Calculations on TaPtGa (space group F-43m) with r2SCAN yield a Bader charge of Pt of -1.94 e.